Calculated properties

CsLiTcBr₆ [P312] by r²SCAN+rVV10 shifted to the HSE06 gap -> threshold energy for direct absorption of 1 per micrometer 2.92 eV, calculated absorption onset energy minus bandgap 0.03 eV, threshold energy for direct absorption of 10 per micrometer 3.09 eV, direct-transition absorption coefficient α(589 nm) 0.00 per μm, ideal solar conversion efficiency of a 0.5 micron thick PV cell without phonon-assisted absorption 5.5 %
SrCoZn [Imma] by DFT (r2SCAN) -> Sr 4d contribution to N(EF) in states per eV per Sr atom 0.44, Co 3d contribution to N(EF) in states per eV per Co atom 0.27, Zn 3d contribution to N(EF) in states per eV per Zn atom 0.005
Ti₂MoTc₃ [P4/mmm] by DFT (r2SCAN) -> absolute value of eQV_zz/h at the molybdenum nucleus 0.359 MHz, highest nuclear quadrupole resonance frequency of molybdenum 0.108 MHz
Cu5AuGe2 [I4/mmm] by DFT (r2SCAN) -> formation energy 0.09 eV per atom
AcSAt [R-3m] by hybrid DFT (HSE06) -> calculated smallest direct band-gap energy Eg,dir 3.96 eV, calculated Eg^SOC 3.10 eV, calculated direct band gap with SOC 3.42 eV
NbTe₃ [Cmcm] by r²SCAN+rVV10 -> ε″ (interband, 3 eV) 20, ε″ (interband, 5 eV) 8.4
NaPbBrF₂ [P4mm] by DFT (r2SCAN) -> dNN(Na–F) 2.25 angstrom, dNN(Pb–F) 2.44 angstrom, dNN(Na–Br) 2.86 angstrom
Na₆MnO₄ [P6₃mc] by r²SCAN+U -> avg. Bader charge (Na) 0.83 e, avg. Bader charge (Mn) 1.27 e, avg. Bader charge (O) -1.57 e
CuNiPt₂O₆ [Cmmm] by r²SCAN+U -> TN 50 K, magnetic transition temperature from mean-field theory (MFT) 83 K, Curie–Weiss temperature -85 K, energy span of the magnon dispersion 46 meV, speed of the fastest magnons 19 km s⁻¹, min. magnon speed 12 km s⁻¹
C₈H₂Cu₂N₁₂O [C2/c] by r²SCAN+rVV10 -> average atomic basin volume of copper from Bader analysis 9.3 Å3, average atomic basin volume of carbon from Bader analysis 7.1 Å3, average atomic basin volume of oxygen from Bader analysis 15.7 Å3, average atomic basin volume of nitrogen from Bader analysis 18.1 Å3, average atomic basin volume of hydrogen from Bader analysis 2.1 Å3
Sr₃AuZn₃ [C2/m] by DFT (r2SCAN) -> Sr 4d contribution to N(EF) in states per eV per Sr atom 0.84, Au 5d contribution to N(EF) in states per eV per Au atom 0.048, Zn 3d contribution to N(EF) in states per eV per Zn atom 0.005
K₂RaSnPo₄ [I-42m] by r²SCAN+rVV10 -> electron effective mass 0.34 mₑ
C₁₁H₁₄Cl₂N₂Sn [P-1] by r²SCAN+rVV10 -> dNN(N–H) 1.03 angstrom, dNN(H–C) 1.08 angstrom, dNN(N–C) 1.32 angstrom, shortest C–C bond length 1.37 angstrom, dNN(Sn–C) 2.14 angstrom, dNN(H–Cl) 2.16 angstrom
TlAg₃TiSe₄ [P-43m] by r²SCAN+rVV10 -> dNN(Ti–Se) 2.42 angstrom, dNN(Ag–Se) 2.65 angstrom, dNN(Tl–Se) 3.05 angstrom
Ag₂Al₅ [C2/m] by DFT (r2SCAN) -> single-crystal elastic constant C44 53.7 GPa, single-crystal elastic constant C55 37.7 GPa, single-crystal elastic constant C66 39.7 GPa, single-crystal elastic constant C15 15.6 GPa, single-crystal elastic constant C25 7.8 GPa, single-crystal elastic constant C35 -19.2 GPa
Ca₄GeN₄ [P-1] by DFT (r2SCAN) -> hole mass along an axis tilted 26° from [10−1] 1.5 mₑ, hole mass along an axis tilted 17° from [111] 3.3 mₑ, hole mass along an axis tilted 21° from [1−11] 8.9 mₑ
Sr8Ag2Ge [Cm] by DFT (r2SCAN) -> avg. Bader charge (Sr) 0.95 e, avg. Bader charge (Ag) -2.48 e, avg. Bader charge (Ge) -2.64 e
YFe₁₁Si [C2/m] by DFT (r2SCAN) -> Y-site Vzz 2.79 ×10²¹ V/m², yttrium electric field gradient (EFG) asymmetry parameter 0.14, Si-site Vzz -3.39 ×10²¹ V/m², silicon electric field gradient (EFG) asymmetry parameter 0.18
FeNiCu₂ [P4mm] by DFT (r2SCAN) -> single-crystal elastic constant C11 297 GPa, single-crystal elastic constant C12 77.6 GPa, single-crystal elastic constant C13 147 GPa, single-crystal elastic constant C33 227 GPa, single-crystal elastic constant C44 106 GPa, single-crystal elastic constant C66 32.6 GPa
ordered Cs₀.₄Li₀.₆I [C2/m] by r²SCAN+rVV10 -> bulk modulus B 14 GPa
CsRbNa2S2 [P4mm] by r²SCAN+rVV10 -> mean atomic volume 28.5 Å³ per atom
ZrTa₂Al [P4mm] by DFT (r2SCAN) -> ε″ (interband, 0.5 eV) 34, ε″ (interband, 0.75 eV) 40, ε″ (interband, 1 eV) 31, ε″ (interband, 1.25 eV) 32, ε″ (interband, 1.5 eV) 26, ε″ (interband, 2 eV) 26
AgUBr₆ [P-31m] by r²SCAN+rVV10 -> ab-plane effective electron mass 8.6 mₑ, me*[001] 4.1 mₑ
Rh₄Sn₃Bi [Pm] by DFT (r2SCAN) -> single-crystal elastic constant C44 43.2 GPa, single-crystal elastic constant C55 76.6 GPa, single-crystal elastic constant C66 94.9 GPa, single-crystal elastic constant C15 -1.2 GPa, single-crystal elastic constant C25 -1.4 GPa, single-crystal elastic constant C35 0.1 GPa